First-principles data

Task: estimate the LAK result for rock salt titanium(II) oxide.
Answer: density of states within about 0.2 eV of the Fermi energy 0.654 states/eV per atom, avg. Fermi velocity v$_F$ 5.607 10⁵ m/s and total energy with respect to the P-62m structure 364.6 meV per atom

Task: estimate the PET-OMat-S (machine-learned potential) result for Ti$_5$Co (P4/mmm).
Answer: volume per atom 16 Å³ per atom

Q: What does r²SCAN give for V$_3$Te$_4$ (C2/m) (remark: doubtful: it includes the strain energy of another functional's geometry)?
A: The ΔE$_f$ is -0.4 eV atom⁻¹.

Q: What does HSE give for CsPdO$_6$Br (P312) ((11-20) biaxial strain, ε$_∥$ = +2.25%, ε$_⊥$ = 0)?
A: The avg. NN distance r$_{NN}$ is 1.960 Å, the minimum distance from Pd to its nearest neighbors is 1.986 Å and the longest Pd–neighbour distance in the first coordination sphere is 2.000 Å.